Calculated properties

GaP (gallium phosphide) [F-43m, no. 216], glide on (111) with slip vector 1/2[1-10], on the shuffle plane, hole density n<sub>h</sub> = 2×10²⁰ /cm³ (free carriers)
functional: PBEsol on r²SCAN geometries
remark: not checked against measurements
unstable stacking energy, atoms relaxed only perpendicular to the fault plane: 1375 mJ/m²

Ir-Al compound IrAl [Pm-3m, no. 221], [001](110) slip, in-plane biaxial strain of −2% (negative = compressive)
functional: PBEsol on r²SCAN geometries
remark: not checked against measurements
unstable stacking energy, atoms relaxed only perpendicular to the fault plane: 1756 mJ/m²

InSb (indium antimonide) [F-43m, no. 216], glide on (110) with slip vector 1/2[1-10]
functional: LDA on r²SCAN geometries
remark: not checked against measurements
unstable stacking-fault energy, also relaxed sideways: 784 mJ/m²

Al3Sc [Pm-3m], slip by 1/2[1-10] on (111), between atomic planes 2.43 Å apart, under 3% tensile strain along the plane's normal, counting the work against that constant stress
functional: LDA on r²SCAN geometries
remark: not checked against measurements
unstable stacking-fault energy, also relaxed sideways: 604 mJ/m²

Ge [Fd-3m, no. 227], glide on (111) with slip vector 1/6[11-2], glide set, p = 10×10²⁰ cm⁻³
functional: HSE06 on r²SCAN geometries
remark: not checked against measurements; the cell has little or no gap
unstable stacking energy, atoms relaxed only perpendicular to the fault plane: 1404 mJ/m²
γ-surface energy at the full slip vector, atoms relaxed only perpendicular to the slip plane: 59.9 mJ/m²

Pb [Fm-3m, no. 225], glide on (110) with slip vector 1/2[1-10]
functional: PBEsol on r²SCAN geometries
remark: not checked against measurements
unstable stacking energy, atoms relaxed only perpendicular to the fault plane: 181 mJ/m²

Nb [Im-3m, no. 229], [001](100) slip
functional: RPBE on r²SCAN geometries
remark: not checked against measurements
unstable stacking energy, atoms relaxed only perpendicular to the fault plane: 1919 mJ/m²

MoSi<sub>2</sub> (molybdenum silicide) [I4/mmm, no. 139], glide on (110) with slip vector 1/2[1-11], slip between atomic layers 2.33 Å apart, 3% tension along the plane normal, energies as enthalpies at fixed normal stress
functional: PBEsol on r²SCAN geometries
remark: not checked against measurements
unstable stacking energy, atoms relaxed only perpendicular to the fault plane: 2086 mJ/m²

Ni-Al compound NiAl [Pm-3m, no. 221], [001](110) slip, ε<sub>⊥</sub> = +3% (tension positive), energies as enthalpies at the resulting constant normal stress
functional: PBEsol on r²SCAN geometries
remark: not checked against measurements
unstable stacking-fault energy, also relaxed sideways: 613 mJ/m²

V [Im-3m, no. 229], glide on (110) with slip vector 1/2[1-11]
functional: r2SCAN
remark: not checked against measurements
unstable stacking energy, atoms relaxed only perpendicular to the fault plane: 714 mJ/m²
fractional slip displacement at the energy maximum, relaxed only along the plane normal: 0.5
τ<sub>max</sub> (relaxed only along the normal): 8.54 GPa

Si [Fd-3m], slip by 1/2[1-10] on (111), in the shuffle set, with 2×10²⁰ free electrons per cm³
functional: r2SCAN
remark: not checked against measurements
unstable stacking energy, atoms relaxed only perpendicular to the fault plane: 1780 mJ/m²
fractional slip displacement at the energy maximum, relaxed only along the plane normal: 0.5
τ<sub>max</sub> (relaxed only along the normal): 15.72 GPa

SiC [P63mc], slip by 1/3[-1100] on (0001), 4H polytype, in the glide set
functional: LDA on r²SCAN geometries
remark: not checked against measurements
unstable stacking energy, atoms relaxed only perpendicular to the fault plane: 3097 mJ/m²
γ-surface energy at the full slip vector, atoms relaxed only perpendicular to the slip plane: 20.5 mJ/m²

CdTe (cadmium telluride) [F-43m, no. 216], glide on (111) with slip vector 1/2[1-10], shuffle plane, 3% tension along the slip-plane normal, work done against that constant stress included
functional: r2SCAN
remark: not checked against measurements
unstable stacking energy, atoms relaxed only perpendicular to the fault plane: 495 mJ/m²
fractional slip displacement at the energy maximum, relaxed only along the plane normal: 0.5
τ<sub>max</sub> (relaxed only along the normal): 3.59 GPa

BN [F-43m, no. 216], glide on (111) with slip vector 1/6[11-2], glide set, ε<sub>∥</sub> = +2% (biaxial, in the slip plane, tension positive)
functional: HSE06 on r²SCAN geometries
remark: not checked against measurements
unstable stacking energy, atoms relaxed only perpendicular to the fault plane: 3158 mJ/m²
γ-surface energy at the full slip vector, atoms relaxed only perpendicular to the slip plane: 260 mJ/m²

BeO [P63mc], slip by 1/3[-12-10] on (10-10), between atomic planes 1.55 Å apart, under 2% compressive biaxial strain in the plane
functional: PBEsol on r²SCAN geometries
remark: not checked against measurements
unstable stacking energy, atoms relaxed only perpendicular to the fault plane: 2460 mJ/m²

GaN [F-43m], slip by 1/2[1-10] on (110)
functional: HSE06 on r²SCAN geometries
remark: not checked against measurements
unstable stacking energy, atoms relaxed only perpendicular to the fault plane: 3232 mJ/m²